[r2SCAN+rVV10] Y3BiTe2 in Immm: shear modulus = 32.6 GPa, Young's modulus = 83.8 GPa, Poisson ratio = 0.29, density = 6.82 g/cm³, hydrostatic bulk modulus = 65.4 GPa, universal anisotropy index = 2.9
[r2SCAN+U] Cr₂Cs₆O₇ in P2₁/c: shear modulus = 14.0 GPa, Young's modulus = 37.0 GPa, Poisson ratio = 0.32, density = 4.79 g/cm³, hydrostatic bulk modulus = 33.4 GPa, universal anisotropy index = 0.25
[r2SCAN] Ti₂Eu₂O₇ in Fd3̄m: shear modulus = 103 GPa, Young's modulus = 261 GPa, Poisson ratio = 0.27, density = 6.40 g/cm³, hydrostatic bulk modulus = 191 GPa, universal anisotropy index = 0.00; vs lab value: density 6510 kg/m³
[r2SCAN] SrPdZn in Pnma: shear modulus = 24.1 GPa, Young's modulus = 63.7 GPa, Poisson ratio = 0.32, density = 6.46 g/cm³, hydrostatic bulk modulus = 58.5 GPa, universal anisotropy index = 0.41
[r2SCAN] Zn₈AgLa₃ in R3m: shear modulus = 11.8 GPa, Young's modulus = 33.4 GPa, Poisson ratio = 0.41, density = 7.31 g/cm³, hydrostatic bulk modulus = 62.4 GPa, universal anisotropy index = 0.90
[r2SCAN] Fe2Co in Cmcm: shear modulus = 107 GPa, Young's modulus = 271 GPa, Poisson ratio = 0.27, density = 8.22 g/cm³, hydrostatic bulk modulus = 193 GPa, universal anisotropy index = 0.52
[r2SCAN] Sn₂FeCa₂ in C2/m: shear modulus = 33.8 GPa, Young's modulus = 83.0 GPa, Poisson ratio = 0.23, density = 4.78 g/cm³, hydrostatic bulk modulus = 50.3 GPa, universal anisotropy index = 0.06
[r2SCAN+rVV10] BiIn2AlS6 in C2/c: shear modulus = 12.4 GPa, Young's modulus = 33.4 GPa, Poisson ratio = 0.35, density = 4.37 g/cm³, hydrostatic bulk modulus = 36.1 GPa, universal anisotropy index = 2.6
[r2SCAN] InRhTm₄ in F4̄3m: shear modulus = 36.4 GPa, Young's modulus = 93.2 GPa, Poisson ratio = 0.28, density = 9.90 g/cm³, hydrostatic bulk modulus = 70.8 GPa, universal anisotropy index = 0.00
[r2SCAN] γ-B: shear modulus = 247 GPa, Young's modulus = 544 GPa, Poisson ratio = 0.10, density = 2.57 g/cm³, hydrostatic bulk modulus = 225 GPa, universal anisotropy index = 0.07; vs lab value: density 2.52 g/cm³ (γ (orthorhombic)), bulk modulus 227 GPa (γ (orthorhombic)); B (phase not stated): shear modulus 201 GPa (ceramic, ultrasonic velocity), Poisson's ratio 0.089; B (rhombohedral, R-3m): Young's modulus 441 GPa
[r2SCAN] Fe₂MgSr₄O₆S₂ in P4̄m2: shear modulus = 52.5 GPa, Young's modulus = 132 GPa, Poisson ratio = 0.26, density = 4.43 g/cm³, hydrostatic bulk modulus = 89.1 GPa, universal anisotropy index = 0.15
[r2SCAN] AgMg₂La₃ in P4/mmm: shear modulus = 19.7 GPa, Young's modulus = 50.8 GPa, Poisson ratio = 0.29, density = 5.26 g/cm³, hydrostatic bulk modulus = 39.3 GPa, universal anisotropy index = 1.5